According to RPA@r2SCAN, PSeBr in R3m, no. 160 (remark: doubtful: it includes the strain energy of another functional's geometry) has a formation energy of -0.10 eV per atom. According to SOGGA, Ti4PAsBiSb in P2/m has a formation energy of -0.73 eV per atom.